Relaxed structures from a DFT study of interstitial O near the interface of amorphous SiO2 on amorphous InGaZnO4

They can include metastable forms and reference structures, such as a clean host or a free molecule. Learned potentials proposed many of the starting structures, and made any amorphous part.

A periodic cell (Ga20In20O151Si35Zn20, charge -1, net moment 1 μB), relaxed in r2SCAN:
246
Lattice="11 0 0 0 11 0 0 0 26.3236" pbc="T T T"
Si 9.336 10.083 0.115
O 4.794 10.317 0.102
O 7.645 9.97 0.189
O 9.777 0.559 0.431
O 6.751 1.89 0.429
O 1.553 7.503 0.546
O 4.664 3.748 0.583
Zn 0.487 5.786 0.596
Zn 8.873 2.162 0.663
O 2.157 2.559 0.748
Ga 6.327 0.158 0.804
O 2.142 10.497 0.84
In 5.421 5.793 0.94
O 9.587 6.029 0.988
O 6.688 7.436 1.134
O 10.021 9.041 1.179
In 8.676 7.544 1.938
Zn 2.988 3.927 2.018
Ga 0.884 8.717 1.979
In 1.924 1.045 2.227
O 9.066 3.276 2.21
O 1.076 4.789 2.233
O 6.125 10.793 2.568
O 4.316 5.42 2.689
Zn 4.669 9.407 2.771
Ga 10.715 3.65 2.893
O 2.662 8.479 2.872
O 6.021 2.874 3.172
O 10.873 7.535 3.165
O 0.734 10.291 3.17
O 0.468 2.048 3.344
O 3.547 10.946 3.344
O 3.162 2.559 3.443
Zn 7.884 2.531 3.531
O 8.101 8.484 3.649
Zn 3.651 7.008 3.734
Ga 5.578 4.536 3.807
O 7.041 5.641 3.946
In 5.072 1.237 4.035
Zn 0.734 5.987 4.001
Zn 7.463 10.266 4.032
O 8.589 0.874 4.228
Ga 2.257 9.886 4.178
O 5.128 8.212 4.263
O 10.39 4.535 4.538
In 10.658 0.642 4.69
O 2.42 6.173 4.947
Zn 6.829 7.395 4.944
In 9.828 8.294 4.893
Ga 2.597 2.255 5.184
O 1.788 0.603 5.406
In 8.433 4.914 5.415
O 6.143 10.923 5.352
O 4.794 4.625 5.473
O 7.349 3.139 5.578
O 2.72 9.055 5.727
O 4.274 1.898 5.921
O 8.614 6.894 5.931
O 10.785 9.864 5.86
Zn 5.01 9.308 5.987
O 8.435 9.779 5.983
O 0.174 7.069 6.085
O 10.134 1.858 6.342
O 1.902 3.6 6.269
Ga 3.184 5.029 6.322
In 7.966 1.167 6.424
Zn 10.916 3.656 6.378
Ga 1.888 7.57 6.465
Ga 5.707 3.606 6.77
O 6.286 8.039 6.909
O 9.523 4.763 7.328
In 2.137 10.583 7.274
O 2.943 6.443 7.45
Ga 9.971 6.637 7.487
O 6.178 1.992 7.621
O 4.294 10.199 7.597
Ga 4.638 1.02 7.692
O 6.685 4.981 7.688
Ga 7.635 9.098 7.705
Zn 10.545 9.543 7.807
O 4.038 4.007 7.917
O 1.507 8.696 8.135
O 7.712 10.918 8.154
O 2.881 1.333 8.275
O 9.258 8.232 8.271
Zn 10.442 1.678 8.363
O 0.462 0.08 8.505
O 8.629 2.286 8.527
Ga 2.483 3.099 8.503
Zn 5.921 6.823 8.486
Ga 7.995 4.022 8.634
O 0.646 3.311 8.757
O 0.318 6.252 8.806
Ga 7.061 1.28 9.366
In 2.277 7.02 9.389
O 4.355 7.659 9.488
O 6.882 8.793 9.516
Ga 10.789 4.718 9.639
O 5.183 0.68 9.715
In 4.88 9.607 9.736
Zn 4.959 4.145 9.832
O 6.699 3.228 9.916
O 8.954 4.949 9.942
Zn 1.061 9.774 10.096
O 3.253 3.085 10.285
O 6.232 6.02 10.447
O 3.418 5.623 10.585
In 8.421 9.454 10.754
O 2.936 10.143 10.751
O 10.324 10.309 10.771
In 3.269 1.152 10.94
O 7.783 0.648 11.025
O 1.424 8.055 11.108
Ga 7.922 5.866 11.218
O 0.556 4.995 11.309
Ga 4.733 6.734 11.317
O 9.803 2.568 11.366
Zn 2.39 4.285 11.531
O 8.995 7.304 11.621
Ga 10.561 0.911 11.711
In 7.752 2.744 11.745
O 1.301 1.548 11.874
O 4.765 8.475 12.063
In 0.175 6.91 12.332
O 5.728 2.53 12.362
Zn 10.611 3.846 12.595
O 7.616 4.695 12.603
In 2.726 8.948 12.747
O 7.543 9.392 12.672
O 3.634 1.118 13.046
O 4.558 5.7 13.081
Zn 7.904 0.258 13.196
O 9.942 0.07 13.305
O 2.189 6.871 13.407
Si 5.142 1.534 13.539
O 2.43 4.162 13.462
Zn 8.526 7.928 13.528
Ga 5.787 9.203 13.51
O 5.957 0.12 13.606
O 10.256 5.508 13.631
O 10.417 8.411 13.643
O 1.377 10.195 13.755
In 1.874 1.955 13.92
O 8.213 2.09 13.898
In 5.967 4.214 13.899
Si 3.104 5.61 13.897
O 10.856 2.663 14.109
Si 10.822 9.919 14.081
O 6.698 7.818 14.446
O 4.096 9.23 14.511
O 5.149 2.509 14.803
Si 9.432 2.515 14.893
Si 9.756 5.424 15.165
O 8.675 6.631 15.42
O 9.058 4 15.459
O 6.341 5.335 15.521
O 3.405 5.642 15.491
Si 7.027 6.746 15.634
O 10.324 10.041 15.634
O 2.146 2.003 15.9
O 0.029 5.612 16.133
Si 4.067 9.705 16.076
O 9.658 1.54 16.161
O 5.372 10.633 16.277
O 2.742 10.507 16.516
Si 9.478 0 16.616
O 7.886 10.71 16.575
Si 3.595 5.118 17.013
Si 2.487 1.019 17.097
O 4.424 3.756 17.066
O 6.677 7.386 17.078
O 4.25 8.468 17.089
Si 6.501 0.19 17.267
O 6.337 1.795 17.416
O 2.1 4.927 17.642
Si 0.577 5.468 17.63
Si 4.978 2.533 17.933
Si 5.27 7.5 17.878
O 3.799 1.428 17.979
O 4.442 6.122 17.972
O 9.992 10.753 18.125
O 1.284 1.013 18.18
O 0.545 6.962 18.271
O 10.603 4.507 18.507
O 6.387 10.559 18.761
Si 10.954 0.706 19.007
O 10.079 2.037 19.31
O 5.716 8.077 19.337
O 5.344 3.082 19.425
O 2.57 8.079 19.606
Si 1.12 7.358 19.713
Si 10.352 3.546 19.781
Si 5.822 9.603 19.919
O 0.344 0.005 20.403
O 4.292 9.944 20.356
O 3.124 4.025 20.456
O 0.127 8.378 20.483
O 1.302 6.012 20.58
O 0.665 3.492 20.717
Si 4.706 3.841 20.679
O 9.121 4.084 20.712
O 5.288 5.344 20.881
Si 3.3 8.787 20.876
Si 1.771 4.573 21.116
Si 0.588 9.704 21.31
O 6.682 9.76 21.272
O 4.04 7.626 21.745
O 2.142 9.512 21.739
O 4.96 3 22.038
Si 5.027 6.392 22.084
Si 8.825 3.942 22.297
O 6.488 6.96 22.43
O 7.54 3.008 22.551
O 1.929 4.739 22.709
O 10.778 9.853 22.677
Si 6.714 10.345 22.802
O 6.044 0.816 22.887
O 8.905 8.03 22.855
Si 6.101 2.414 23.016
O 10.159 3.403 23.031
O 8.541 5.395 23.022
O 8.293 10.588 23.122
Si 7.86 6.869 23.235
O 4.389 5.562 23.349
Si 9.417 9.476 23.417
Si 2.928 5.089 23.918
O 6.053 9.343 23.861
O 5.782 2.87 24.538
Si 10.593 3.428 24.6
O 2.379 6.389 24.732
O 0.774 2.349 24.823
O 2.981 3.732 24.813
O 7.592 6.912 24.84
O 9.714 9.431 24.996
O 2.861 9.119 25.124
O 3.048 0.962 25.162
O 10.935 4.924 25.174
O 9.168 3.16 25.367
Si 2.275 2.396 25.46
In 8.724 5.259 25.652
Si 2.761 7.604 25.747
In 6.199 8.457 25.675
Si 3.196 10.511 25.941
Si 5.967 3.2 26.114
O 4.31 7.288 26.227
O 6.898 4.54 26.319

A periodic cell (Ga20In20O151Si35Zn20, charge -2), relaxed in r2SCAN:
246
Lattice="11 0 0 0 11 0 0 0 26.3236" pbc="T T T"
O 4.828 10.339 0
Si 9.342 10.074 0.095
O 7.652 9.988 0.156
O 9.794 0.557 0.365
O 6.761 1.911 0.4
O 1.576 7.517 0.541
O 4.673 3.775 0.574
Zn 0.502 5.804 0.622
Zn 8.887 2.146 0.654
O 2.2 2.549 0.74
Ga 6.323 0.179 0.752
O 2.202 10.504 0.812
In 5.451 5.813 0.97
O 9.602 6.046 1.028
O 6.75 7.441 1.148
O 10.013 9.05 1.181
Zn 3.014 3.927 2.027
In 8.715 7.563 2.021
Ga 0.918 8.727 1.985
In 1.956 1.042 2.22
O 9.066 3.257 2.191
O 1.095 4.782 2.231
O 6.095 10.796 2.5
O 4.341 5.426 2.697
Zn 4.647 9.425 2.803
Ga 10.7 3.666 2.894
O 2.652 8.485 2.897
O 6.029 2.889 3.149
O 10.886 7.527 3.148
O 0.772 10.331 3.096
O 0.486 2.07 3.321
O 3.198 2.552 3.44
O 3.535 10.947 3.361
Zn 7.898 2.537 3.538
Ga 5.603 4.544 3.83
Zn 3.666 7.018 3.751
O 8.164 8.542 3.768
In 5.061 1.257 4.029
O 7.062 5.669 3.992
Zn 0.762 5.967 4.003
Zn 7.42 10.301 3.952
O 8.609 0.827 4.187
O 5.154 8.201 4.234
Ga 2.224 9.905 4.226
O 10.31 4.608 4.485
In 10.685 0.632 4.642
O 2.433 6.197 4.945
In 9.921 8.24 4.929
Zn 6.818 7.42 4.98
Ga 2.619 2.276 5.191
O 6.096 10.887 5.26
O 1.842 0.615 5.412
O 7.341 3.096 5.519
O 4.812 4.633 5.476
In 8.341 4.949 5.554
O 2.795 9.039 5.732
O 10.983 9.805 5.674
O 4.307 1.946 5.967
O 8.612 6.975 6.025
Zn 5.005 9.322 5.995
O 1.863 3.652 6.132
O 0.197 7.002 6.134
O 10.195 1.914 6.248
Zn 10.924 3.731 6.25
Ga 3.181 5.023 6.325
In 7.985 1.227 6.371
Ga 1.902 7.585 6.492
O 8.444 10.227 6.698
Ga 5.604 3.474 6.784
O 6.239 8.001 6.93
O 9.545 4.721 7.32
In 2.129 10.553 7.279
O 2.895 6.407 7.477
Zn 10.229 9.882 7.531
O 6.237 1.8 7.631
O 6.755 4.791 7.606
Ga 10.003 6.649 7.577
O 4.28 10.206 7.63
Ga 7.617 8.918 7.739
Ga 4.612 1.008 7.799
O 3.993 3.974 7.831
Zn 10.567 1.76 8.247
O 1.566 8.682 8.152
O 9.344 8.297 8.296
O 0.438 0.075 8.415
O 2.853 1.35 8.362
O 8.635 1.968 8.417
Ga 2.544 3.159 8.609
Ga 8.016 3.79 8.599
Zn 5.961 6.534 8.556
O 0.701 3.325 8.792
O 0.253 6.224 8.906
O 7.062 10.049 9.194
In 2.221 7.069 9.396
O 4.476 7.6 9.466
Ga 7.046 1.076 9.572
Ga 10.749 4.659 9.726
In 4.883 9.576 9.729
O 5.102 0.708 9.823
O 7.334 7.374 9.754
O 6.852 2.987 9.896
O 8.89 4.779 9.921
Zn 0.933 9.698 9.982
O 3.273 3.105 10.391
Zn 5.156 3.662 10.522
O 5.881 5.471 10.561
In 8.495 8.961 10.582
O 10.173 10.209 10.6
O 2.904 10.045 10.664
O 3.087 5.849 10.773
In 3.085 1.073 10.854
Ga 7.775 5.95 10.972
O 8.01 0.838 11.167
O 1.299 8.106 11.15
O 9.96 2.638 11.345
Ga 4.649 6.657 11.275
O 0.529 4.955 11.354
Ga 10.313 0.816 11.533
Zn 2.382 4.313 11.614
O 9.099 7.136 11.701
O 1.167 1.245 11.795
In 7.935 2.903 11.792
O 4.74 8.43 12.01
O 5.709 2.612 12.234
In 0.173 6.84 12.375
O 7.574 4.828 12.546
O 7.479 9.298 12.469
Zn 10.841 3.759 12.721
In 2.678 8.909 12.672
O 3.602 1.169 12.939
Zn 7.869 0.193 13.045
O 4.484 5.713 13.121
O 9.89 10.988 13.232
O 5.925 0.139 13.447
Si 5.122 1.577 13.407
Ga 5.775 9.19 13.412
O 2.305 4.246 13.516
O 2.139 6.952 13.494
Zn 8.498 7.897 13.46
O 10.314 5.42 13.689
O 10.393 8.368 13.69
O 1.336 10.196 13.817
In 1.699 1.433 13.871
O 8.218 2.073 13.864
In 5.958 4.296 13.852
Si 3.03 5.648 13.935
Si 10.752 9.884 14.074
O 10.865 2.518 14.182
O 4.083 9.251 14.443
O 6.744 7.919 14.494
O 5.22 2.527 14.686
Si 9.401 2.47 14.902
Si 9.757 5.382 15.186
O 8.683 6.598 15.419
O 9.051 3.96 15.473
O 6.3 5.403 15.496
O 3.359 5.697 15.532
Si 7.05 6.779 15.633
O 10.286 10.06 15.63
O 2.201 1.839 15.78
Si 4.078 9.658 16.024
O 9.555 1.523 16.207
O 0.013 5.573 16.179
O 5.346 10.639 16.225
O 2.746 10.398 16.561
O 7.848 10.647 16.615
Si 9.428 10.976 16.635
O 4.399 3.742 17.02
Si 3.589 5.123 17.017
O 4.318 8.408 17.008
Si 2.489 0.942 17.051
O 6.739 7.358 17.118
Si 6.457 0.178 17.244
O 6.31 1.787 17.38
O 2.11 4.919 17.69
Si 0.579 5.44 17.658
O 3.776 1.41 17.946
Si 4.948 2.522 17.891
Si 5.306 7.468 17.866
O 4.469 6.095 17.99
O 1.262 0.992 18.112
O 9.973 10.721 18.137
O 0.523 6.939 18.293
O 10.62 4.471 18.541
O 6.304 10.575 18.748
Si 10.967 0.672 18.985
O 10.103 1.998 19.334
O 5.699 8.079 19.332
O 5.311 3.071 19.387
O 2.554 8.056 19.613
Si 1.103 7.337 19.728
Si 10.37 3.506 19.806
Si 5.791 9.604 19.912
O 4.267 9.924 20.38
O 0.409 10.971 20.369
O 3.13 4.034 20.479
O 0.111 8.358 20.498
O 1.282 5.997 20.602
Si 4.712 3.825 20.662
O 9.128 4.043 20.722
O 0.678 3.465 20.75
O 5.32 5.318 20.871
Si 3.29 8.75 20.886
Si 1.77 4.564 21.138
Si 0.594 9.685 21.308
O 6.672 9.778 21.254
O 4.043 7.585 21.736
O 2.135 9.457 21.768
O 4.982 2.97 22.009
Si 5.046 6.366 22.072
Si 8.832 3.93 22.309
O 6.5 6.949 22.416
O 7.554 2.987 22.567
O 1.931 4.746 22.728
O 10.767 9.875 22.66
O 8.915 8.023 22.834
Si 6.712 10.332 22.796
O 6.043 0.803 22.916
Si 6.106 2.405 23.018
O 10.17 3.41 23.047
O 8.545 5.391 23.003
O 8.291 10.578 23.114
Si 7.871 6.863 23.226
O 4.412 5.534 23.337
Si 9.418 9.468 23.406
O 6.07 9.304 23.838
Si 2.952 5.082 23.923
O 5.774 2.891 24.527
Si 10.6 3.455 24.617
O 2.426 6.383 24.746
O 0.777 2.373 24.84
O 3.001 3.722 24.805
O 7.61 6.914 24.831
O 9.719 9.402 24.982
O 3.043 0.963 25.109
O 2.88 9.111 25.092
O 10.943 4.955 25.186
O 9.176 3.191 25.382
Si 2.287 2.394 25.453
In 8.738 5.287 25.695
In 6.23 8.462 25.681
Si 2.792 7.612 25.751
Si 3.221 10.517 25.892
Si 5.971 3.224 26.103
O 4.342 7.313 26.247
O 6.901 4.565 26.306

A periodic cell (Ga20In20O151Si35Zn20, charge +1, net moment 1 μB), relaxed in r2SCAN:
246
Lattice="11 0 0 0 11 0 0 0 26.3236" pbc="T T T"
Si 9.358 10.106 0.085
O 4.744 10.237 0.125
O 7.667 9.952 0.211
O 6.727 1.861 0.384
O 9.799 0.568 0.46
Zn 0.498 5.728 0.531
O 1.592 7.426 0.509
Zn 8.827 2.145 0.606
O 4.663 3.73 0.571
Ga 6.297 0.131 0.734
O 2.155 2.476 0.71
O 2.075 10.384 0.799
In 5.446 5.762 0.921
O 9.593 5.969 0.925
O 10.1 9.044 1.099
O 6.694 7.43 1.166
In 8.747 7.578 1.759
Ga 0.963 8.738 1.837
Zn 2.992 3.856 1.946
In 1.842 0.998 2.181
O 9.016 3.2 2.193
O 1.047 4.697 2.189
O 6.036 10.769 2.492
Zn 4.544 9.398 2.595
O 4.297 5.396 2.66
O 2.689 8.456 2.812
Ga 10.645 3.61 2.872
O 10.965 7.462 3.039
O 0.718 10.255 3.115
O 5.99 2.789 3.165
O 3.466 10.933 3.288
O 0.446 2.037 3.383
O 3.138 2.55 3.436
Zn 7.856 2.493 3.526
O 8.242 8.6 3.501
Zn 3.618 6.977 3.71
Ga 5.496 4.441 3.764
O 7.019 5.508 3.837
Zn 7.385 10.286 3.849
Zn 0.79 5.879 3.85
In 5.005 1.165 3.991
O 8.549 0.797 4.245
O 5.104 8.227 4.165
Ga 2.22 9.843 4.152
Zn 6.798 7.389 4.274
O 10.268 4.565 4.488
In 10.632 0.563 4.658
In 9.979 8.169 4.727
O 2.388 6.118 4.928
Ga 2.533 2.214 5.149
O 6.12 10.841 5.279
O 1.765 0.545 5.375
O 4.767 4.571 5.448
In 8.276 4.996 5.468
O 7.285 3.105 5.589
O 8.322 7.157 5.689
O 2.682 8.957 5.673
O 10.792 9.739 5.728
O 4.249 1.893 5.897
Zn 5.02 9.236 5.984
O 0.126 6.937 6.111
Zn 10.813 3.615 6.218
O 10.091 1.809 6.306
O 1.832 3.546 6.284
Ga 3.158 4.958 6.292
In 7.884 1.144 6.359
Ga 1.874 7.482 6.458
Ga 5.628 3.455 6.721
O 8.341 10.104 6.896
O 6.04 7.911 7.096
Ga 7.777 8.331 7.112
O 9.444 4.769 7.237
In 1.962 10.438 7.21
O 2.991 6.37 7.436
Ga 4.462 0.955 7.611
O 6.113 1.762 7.635
O 6.639 4.858 7.628
Zn 10.137 9.621 7.61
O 4.158 10.137 7.56
Ga 10.221 6.456 7.668
O 3.994 3.865 7.884
O 1.501 8.539 8.14
O 2.708 1.238 8.171
O 9.228 7.916 8.217
Zn 10.362 1.581 8.305
Ga 2.352 3.004 8.423
O 0.283 10.9 8.427
O 8.468 2.101 8.45
Zn 5.706 6.589 8.462
Ga 7.946 3.932 8.616
O 6.916 10.364 8.689
O 0.52 3.128 8.805
O 0.474 5.935 8.888
In 2.306 6.925 9.406
Ga 6.798 1.355 9.475
O 4.336 7.656 9.544
O 6.961 9.32 9.596
In 4.582 9.641 9.681
O 4.962 0.699 9.783
Zn 4.809 4.027 9.819
Ga 10.773 4.481 9.818
O 6.611 3.251 9.918
O 8.944 4.888 9.892
Zn 0.933 9.655 9.998
O 3.085 3.041 10.223
O 6.333 6.239 10.41
O 3.555 5.534 10.58
O 2.765 10.152 10.766
O 10.374 10.443 10.855
O 7.695 0.734 10.993
In 3.13 1.157 11.02
O 1.386 7.992 11.069
In 8.483 9.703 11.094
Ga 7.961 5.883 11.191
O 9.794 2.636 11.41
O 0.556 4.968 11.414
Ga 4.795 6.75 11.354
Zn 2.401 4.28 11.553
O 8.972 7.361 11.647
Ga 10.595 1.005 11.85
In 7.74 2.705 11.835
O 1.285 1.701 12.01
O 4.761 8.536 12.052
O 5.699 2.547 12.369
In 0.16 6.931 12.372
O 7.592 4.699 12.558
Zn 10.581 3.887 12.719
In 2.697 8.96 12.751
O 7.593 9.486 12.932
O 3.599 1.124 13.083
O 4.579 5.758 13.092
O 9.901 0.105 13.38
O 2.193 6.896 13.402
O 2.475 4.201 13.483
Si 5.104 1.56 13.553
Zn 8.51 7.87 13.6
Ga 5.745 9.213 13.557
O 5.923 0.155 13.672
O 10.19 5.571 13.673
O 10.398 8.445 13.664
O 1.355 10.214 13.732
Zn 7.886 0.258 13.8
In 5.957 4.242 13.912
Si 3.128 5.659 13.918
In 1.921 2.081 14.033
O 8.212 2.162 14.026
Si 10.821 9.942 14.121
O 10.851 2.708 14.197
O 6.596 7.721 14.383
O 4.061 9.228 14.524
O 5.09 2.555 14.799
Si 9.448 2.593 15.018
Si 9.74 5.508 15.229
O 8.632 6.704 15.441
O 3.436 5.678 15.503
O 9.079 4.077 15.567
O 6.378 5.288 15.563
Si 6.967 6.744 15.637
O 10.356 10.08 15.681
O 2.111 2.08 16.004
O 0.033 5.735 16.145
Si 4.031 9.707 16.095
O 9.683 1.583 16.249
O 5.377 10.58 16.287
O 2.729 10.564 16.487
O 7.887 10.771 16.46
Si 9.491 0.03 16.66
Si 3.587 5.122 17.028
O 6.599 7.443 17.038
O 4.4 3.752 17.069
O 4.162 8.476 17.12
Si 2.469 1.039 17.153
Si 6.504 0.184 17.252
O 6.314 1.784 17.386
O 2.083 4.942 17.622
Si 0.578 5.525 17.644
Si 4.973 2.537 17.939
Si 5.217 7.521 17.889
O 3.794 1.428 18.02
O 4.433 6.121 17.988
O 1.258 0.962 18.218
O 9.925 10.766 18.181
O 0.581 7.006 18.301
O 10.581 4.556 18.482
O 6.464 10.538 18.738
Si 10.915 0.723 19.05
O 10.057 2.076 19.289
O 5.712 8.085 19.332
O 5.381 3.103 19.409
O 2.617 8.095 19.635
Si 1.163 7.384 19.745
Si 10.34 3.586 19.755
Si 5.859 9.607 19.909
O 4.338 9.975 20.349
O 3.135 4.03 20.391
O 0.291 0.047 20.457
O 0.173 8.411 20.505
Si 4.713 3.862 20.65
O 1.333 6.031 20.602
O 0.666 3.512 20.665
O 9.121 4.135 20.698
O 5.279 5.37 20.863
Si 3.342 8.827 20.893
Si 1.789 4.566 21.079
Si 0.621 9.741 21.33
O 6.72 9.741 21.262
O 2.186 9.586 21.731
O 4.07 7.666 21.782
O 4.948 3.014 22.008
Si 5.032 6.4 22.084
Si 8.829 3.953 22.277
O 6.499 6.947 22.448
O 7.528 3.042 22.526
O 1.96 4.662 22.678
O 10.83 9.844 22.712
O 6.061 0.825 22.833
O 8.915 8.04 22.844
Si 6.747 10.36 22.777
Si 6.096 2.422 22.971
O 10.16 3.373 22.987
O 8.569 5.394 23.06
O 8.328 10.615 23.076
Si 7.88 6.878 23.235
O 4.403 5.535 23.335
Si 9.435 9.491 23.388
Si 2.956 5.006 23.885
O 6.098 9.386 23.874
O 5.761 2.853 24.503
Si 10.595 3.366 24.552
O 2.394 6.285 24.727
O 0.765 2.276 24.783
O 2.996 3.641 24.779
O 7.617 6.923 24.848
O 9.699 9.457 24.971
O 3.022 0.87 25.142
O 10.95 4.853 25.141
O 2.861 9.033 25.075
O 9.161 3.109 25.312
Si 2.265 2.317 25.412
In 8.731 5.206 25.571
In 6.215 8.424 25.648
Si 2.789 7.518 25.699
Si 3.156 10.42 25.904
Si 5.952 3.181 26.07
O 4.347 7.242 26.186
O 6.899 4.512 26.279

A periodic cell (Ga20In20O151Si35Zn20, charge -2), relaxed in r2SCAN:
246
Lattice="11 0 0 0 11 0 0 0 26.3236" pbc="T T T"
Si 9.319 10.074 0.117
O 7.639 9.988 0.219
O 9.791 0.551 0.386
O 6.769 1.912 0.451
O 4.663 3.753 0.589
Zn 0.475 5.814 0.624
O 1.529 7.555 0.551
Zn 8.896 2.152 0.686
Ga 6.306 0.181 0.792
O 2.158 2.571 0.763
In 5.397 5.808 0.943
O 2.434 10.559 0.896
O 9.575 6.024 1.018
O 6.721 7.404 1.102
O 9.979 9.019 1.178
In 8.662 7.525 2.007
Ga 0.801 8.7 2.038
Zn 2.941 3.955 2.051
O 9.06 3.25 2.24
In 1.952 1.047 2.264
O 1.049 4.813 2.252
O 5.941 10.787 2.522
O 4.288 5.432 2.688
Ga 10.698 3.671 2.926
Zn 4.432 9.448 2.853
O 2.489 8.471 2.997
O 0.69 10.394 2.996
O 5.993 2.871 3.19
O 10.755 7.524 3.187
O 0.498 2.099 3.403
O 3.171 2.588 3.466
Zn 7.858 2.538 3.571
O 3.405 10.94 3.553
O 8.04 8.507 3.696
Ga 5.545 4.538 3.81
Zn 3.592 7.012 3.762
Zn 7.355 10.275 3.93
O 7.016 5.639 3.974
In 5.006 1.242 4.059
Zn 0.648 6.024 4.099
O 8.549 0.814 4.159
O 5.088 8.198 4.214
Ga 1.983 9.885 4.34
In 10.612 0.635 4.645
O 10.328 4.546 4.567
Zn 6.773 7.397 4.949
O 2.377 6.147 4.954
In 9.768 8.338 4.953
Ga 2.564 2.283 5.2
O 6.125 10.927 5.323
O 1.729 0.688 5.492
O 4.765 4.638 5.479
In 8.362 4.923 5.501
O 0.229 9.733 5.495
O 7.33 3.101 5.58
O 2.82 9.033 5.771
O 4.251 1.947 5.961
O 8.588 6.909 5.984
Zn 4.943 9.307 5.967
O 0.163 7.067 6.121
O 8.679 9.817 6.188
O 10.047 1.823 6.306
O 1.861 3.608 6.312
Ga 3.148 5.034 6.326
In 7.89 1.064 6.399
Zn 10.859 3.626 6.36
Ga 1.876 7.608 6.512
Ga 5.657 3.572 6.758
O 6.25 8.042 6.877
In 2.116 10.559 7.289
O 9.518 4.764 7.364
Zn 10.277 9.758 7.427
O 2.931 6.436 7.457
Ga 9.977 6.669 7.543
O 6.144 1.986 7.643
O 4.296 10.213 7.621
Ga 4.599 1.028 7.723
O 6.682 4.959 7.651
Ga 7.626 9.074 7.672
O 4.01 3.994 7.931
O 1.56 8.683 8.186
O 7.584 10.893 8.185
O 2.833 1.306 8.323
Zn 10.397 1.674 8.337
O 9.29 8.266 8.334
O 0.339 0.023 8.37
O 8.596 2.265 8.549
Ga 2.445 3.086 8.493
Zn 5.929 6.832 8.485
Ga 7.97 4.002 8.631
O 0.609 3.265 8.778
O 0.321 6.221 8.838
Ga 7.02 1.275 9.375
In 2.282 6.986 9.4
O 4.352 7.632 9.498
O 6.852 8.727 9.488
Ga 10.765 4.685 9.643
In 4.859 9.595 9.71
O 5.145 0.675 9.761
Zn 4.918 4.119 9.835
O 6.667 3.229 9.923
Zn 0.961 9.653 9.946
O 8.933 4.907 9.96
O 3.214 3.062 10.286
O 6.235 6.007 10.451
O 3.422 5.592 10.6
In 8.432 9.407 10.663
O 2.876 10.104 10.713
O 10.32 10.291 10.754
In 3.215 1.112 10.911
O 7.776 0.642 11.022
O 1.393 8.017 11.106
Ga 7.914 5.845 11.223
O 0.543 4.96 11.316
Ga 4.734 6.721 11.306
O 9.797 2.539 11.376
Zn 2.374 4.259 11.536
O 9.004 7.273 11.612
Ga 10.554 0.877 11.702
In 7.749 2.74 11.732
O 1.282 1.534 11.887
O 4.74 8.46 12.053
In 0.162 6.877 12.333
O 5.73 2.525 12.37
Zn 10.61 3.811 12.6
O 7.611 4.68 12.616
O 7.513 9.364 12.591
In 2.692 8.945 12.688
O 3.626 1.098 13.028
Zn 7.892 0.235 13.116
O 4.553 5.689 13.088
O 9.926 0.038 13.298
O 2.178 6.856 13.405
Si 5.132 1.514 13.525
O 2.428 4.144 13.47
Zn 8.512 7.942 13.482
Ga 5.775 9.191 13.475
O 5.955 0.103 13.591
O 10.253 5.477 13.639
O 10.402 8.386 13.652
O 1.366 10.172 13.757
In 1.873 1.935 13.917
O 8.206 2.06 13.893
In 5.952 4.191 13.894
Si 3.096 5.6 13.892
O 10.851 2.639 14.122
Si 10.811 9.896 14.078
O 6.716 7.827 14.435
O 4.088 9.218 14.489
O 5.123 2.482 14.799
Si 9.418 2.489 14.887
Si 9.743 5.397 15.167
O 8.671 6.605 15.433
O 9.042 3.974 15.46
O 6.321 5.338 15.503
O 3.389 5.632 15.492
Si 7.028 6.739 15.616
O 10.325 10.027 15.636
O 2.124 1.982 15.905
Si 4.062 9.691 16.048
O 0.017 5.579 16.142
O 9.647 1.526 16.168
O 5.359 10.63 16.258
O 2.737 10.488 16.506
O 7.878 10.695 16.561
Si 9.469 10.985 16.61
Si 3.588 5.109 17.009
Si 2.478 0.994 17.093
O 4.418 3.747 17.07
O 6.675 7.377 17.064
O 4.25 8.46 17.07
Si 6.493 0.183 17.243
O 6.329 1.788 17.406
O 2.098 4.913 17.65
Si 0.572 5.45 17.634
Si 4.968 2.518 17.929
Si 5.269 7.492 17.86
O 3.791 1.412 17.972
O 4.437 6.117 17.965
O 9.974 10.74 18.125
O 1.286 0.967 18.192
O 0.543 6.951 18.266
O 10.603 4.498 18.527
O 6.381 10.552 18.735
Si 10.946 0.681 19.009
O 10.093 2.025 19.312
O 5.715 8.07 19.32
O 5.33 3.055 19.428
O 2.573 8.083 19.586
Si 1.132 7.346 19.702
Si 10.349 3.532 19.797
Si 5.828 9.597 19.897
O 4.302 9.941 20.343
O 0.313 10.979 20.413
O 3.109 3.966 20.484
O 0.138 8.354 20.488
O 1.337 5.998 20.556
O 0.649 3.494 20.749
Si 4.696 3.808 20.69
O 9.106 4.053 20.719
O 5.255 5.321 20.874
Si 3.308 8.784 20.857
Si 1.771 4.564 21.132
O 6.704 9.768 21.235
Si 0.593 9.683 21.316
O 4.043 7.621 21.724
O 2.155 9.514 21.721
O 4.972 2.975 22.047
Si 5.024 6.383 22.072
Si 8.82 3.936 22.31
O 6.495 6.935 22.383
O 7.543 2.993 22.575
O 1.927 4.776 22.72
O 10.811 9.81 22.701
O 8.905 8.025 22.829
Si 6.753 10.33 22.773
O 6.059 0.79 22.896
Si 6.106 2.39 23.036
O 8.537 5.397 22.999
O 10.154 3.412 23.051
O 8.335 10.597 23.064
Si 7.854 6.869 23.216
O 4.388 5.579 23.353
Si 9.423 9.461 23.409
O 6.147 9.277 23.806
Si 2.921 5.134 23.935
O 5.775 2.843 24.554
Si 10.589 3.463 24.622
O 2.386 6.447 24.734
O 0.775 2.391 24.839
O 2.969 3.787 24.839
O 7.585 6.912 24.816
O 9.67 9.409 24.993
O 3.049 1.018 25.108
O 2.852 9.168 25.104
O 10.928 4.968 25.176
O 9.175 3.188 25.401
Si 2.277 2.434 25.475
In 8.71 5.288 25.677
In 6.217 8.481 25.678
Si 2.747 7.665 25.762
Si 3.286 10.569 25.874
Si 5.97 3.207 26.126
O 4.914 10.372 26.178
O 6.88 4.561 26.299
O 4.291 7.348 26.265
